Simulation summary

[r2SCAN+rVV10] Y3HfSb5 (P63/mcm): modulus of rigidity = 36 GPa, Young's modulus = 93 GPa
[r2SCAN+rVV10] Cu2BeGeS4 (I-42m): bulk modulus B = 92 GPa